First-principles data

Task: estimate the harmonic transition-state theory on rev-vdW-DF2 result for the reaction SiClCH3* → SiCH3* + Cl* on Mo/Si-terminated tetragonal MoSi2(110) (remark: this method missed its lab check on barriers).
Answer: log10 of the forward rate coefficient in s⁻¹ at 200 °C 12.5, log10 of the forward rate coefficient in s⁻¹ at 300 °C 12.5, log10 of the forward rate coefficient in s⁻¹ at 400 °C 12.5 and log10 of the reverse rate constant in s⁻¹ at 300 °C, per site at unit coverages 9.0

Task: estimate the harmonic transition-state theory on r2SCAN+rVV10//rev-vdW-DF2 result for the reaction Al(CH3)2Cl* → Al(CH3)2* + Cl* on Al-terminated θ-CuAl2(001) precovered with 2.2 hfac per nm² (1.83 nm² cell, hfac: hexafluoroacetylacetonate) (remark: the same calculation in rev-vdW-DF2 missed its lab check on clean surfaces' barriers; the layer rearranges into a lower form than its reference; the layer has a lower arrangement that the search missed; the surface itself rearranges; counts from the reactant's rearranged layer; the top may be too high, as its layer is in a higher form than the reactant's; the search may have missed a lower arrangement of the layer; may be too fast, as any rise to the separated fragments isn't counted).
Answer: log10 of the forward rate coefficient in s⁻¹ at 200 °C 7.7, log10 of the forward rate coefficient in s⁻¹ at 300 °C 8.6 and log10 of the forward rate coefficient in s⁻¹ at 400 °C 9.2

Q: What does harmonic transition-state theory on r2SCAN+rVV10//rev-vdW-DF2 give for the reaction NiCp2* → Ni(Cp)* + (Cp)* on Ni/Si-terminated NiSi(111) precovered with 5.2 Cl per nm² (1.54 nm² cell) (remark: the same calculation in rev-vdW-DF2 missed its lab check on clean surfaces' barriers; the layer rearranges into a higher form than its reference, and a lower one may exist; the search may have missed a lower arrangement of the layer; DFT didn't follow the whole path; may be too fast, as any rise to the separated fragments isn't counted)?
A: The log10 of the forward rate coefficient in s⁻¹ at 200 °C is -4.1, the log10 of the forward rate coefficient in s⁻¹ at 300 °C is -1.2 and the log10 of the forward rate coefficient in s⁻¹ at 400 °C is 0.9.

Q: What does harmonic transition-state theory on rev-vdW-DF2 give for the reaction Ru(chd)(CO)3* → Ru(CO)3* + chd* on Al/Ru-terminated RuAl(110) (chd: 1,3-cyclohexadiene) (remark: this method missed its lab check on barriers; a lower path, on which other bonds change too, may exist; the barrier may be far too high, as the path may not begin at the reactant's lowest pose; DFT didn't follow the whole path)?
A: The log10 of the forward rate coefficient in s⁻¹ at 200 °C is -4.9, the log10 of the forward rate coefficient in s⁻¹ at 300 °C is -1.8, the log10 of the forward rate coefficient in s⁻¹ at 400 °C is 0.4, the log10 of the reverse rate constant in s⁻¹ at 300 °C, per site at unit coverages is -6.8 and the log10 of the fraction of gas-phase collisions with the surface that lead to reaction at 300 °C is 0.0.